Calculated properties

When tetragonal Y₂CoAl₄Ge₂ (yttrium cobalt aluminum germanide) (I4/mmm) is calculated with r2SCAN meta-GGA, the electronic density of states near the Fermi level (within about 0.2 eV) is 0.223 states/eV per atom.
We ran DFT (PBEsol) on the tetragonal Rh-Pt compound Rh₅Pt₄(001) surface (I4/mmm) (7.7 Å film) and found that its electronic density of states near the Fermi level (within about 0.2 eV) is 1.691 states/eV per atom.
When a (112̄0) thin film of Ti-Au-Al compound TiAuAl (about 9 Å thick, with In for the outermost Al) is calculated with DFT (PBEsol), the electronic density of states near the Fermi level (within about 0.2 eV) is 0.938 states/eV per atom.
We ran r2SCAN meta-GGA on the AuCu3-type uranium trialuminide(111) surface (4.9 Å film) (remark: not the ground state) and found that its electronic density of states near the Fermi level (within about 0.2 eV) is 0.815 states/eV per atom, its spin polarization around the Fermi energy is 41.38 % and its largest single-site spin moment (m_max) is 2.503 Bohr magnetons.
We ran AM05 on the trigonal La-Pt-Pd-Sn compound La₂Pt₃PdSn₂(112̄0) surface (P3m1) (6.9 Å film) and found that its electronic density of states near the Fermi level (within about 0.2 eV) is 0.627 states/eV per atom.
When the (100) surface of Rh3Pt (I4/mmm) (3.8 Å film) is calculated with HSE06 hybrid DFT, the electronic density of states near the Fermi level (within about 0.2 eV) is 1.459 states/eV per atom.
When the (11-20) surface of Zr2PtPdGa2 (P-6m2) (8.9 Å film) is calculated with optPBE-vdW, the electronic density of states near the Fermi level (within about 0.2 eV) is 0.835 states/eV per atom.
When tetragonal Mn-Fe-Co compound Mn₂Fe₂Co₃ (I4/mmm) is calculated with DFT (PBEsol), the electronic density of states near the Fermi level (within about 0.2 eV) is 1.291 states/eV per atom, the spin polarization around the Fermi energy is -6.31 %, the G_VRH is 93.88 GPa, the VRH Young's modulus is 247.3 GPa, the c11 is 290.9 GPa and the c12 is 178.8 GPa.
When the monoclinic Cu-In-Ga compound CuInGa₃(010) surface (P2₁/m) (5.8 Å film) is calculated with r2SCAN+SOC, the electronic density of states near the Fermi level (within about 0.2 eV) is 0.364 states/eV per atom.
We ran r2SCAN+SOC on a (100) slab of tetragonal SrIr₂Si₂ (strontium iridium silicide) (I4/mmm) (16.4 Å film) and found that its electronic density of states near the Fermi level (within about 0.2 eV) is 0.439 states/eV per atom.
When trigonal Ti-Ni-Cu compound Ti₂Ni₃Cu (P3̄m1) is calculated with TASK, the electronic density of states near the Fermi level (within about 0.2 eV) is 0.788 states/eV per atom.
We ran r2SCAN meta-GGA on the tetragonal La₃Fe₂N₃P₂(100) surface (I4/mmm) (3.8 Å film) and found that its electronic density of states near the Fermi level (within about 0.2 eV) is 0.253 states/eV per atom, its spin polarization around the Fermi energy is -47.03 % and its largest single-site spin moment (m_max) is 2.550 Bohr magnetons.
We ran DFT-LDA on cubic NaReF₆ (sodium rhenium fluoride) (Fm3̄m) and found that its electronic density of states near the Fermi level (within about 0.2 eV) is 0.961 states/eV per atom, its spin polarization around the Fermi energy is 100 % and its largest single-site spin moment (m_max) is 1.436 Bohr magnetons.
When the rhombohedral Ta-Ni compound Ta₆Ni₇(101̄1) surface (R3̄m) (12.3 Å film) is calculated with DFT (PBEsol), the electronic density of states near the Fermi level (within about 0.2 eV) is 1.036 states/eV per atom.
When a (100) film of Ta6Nb (about 10 Å thick ({210} on the underlying cubic axes), with V for the outermost Ta) is calculated with DFT (PBEsol), the electronic density of states near the Fermi level (within about 0.2 eV) is 1.282 states/eV per atom.
When the orthorhombic Ta-Pd-Cu compound TaPd₆Cu₅(010) surface (Cmmm) (17.6 Å film) is calculated with r2SCAN meta-GGA, the electronic density of states near the Fermi level (within about 0.2 eV) is 0.304 states/eV per atom.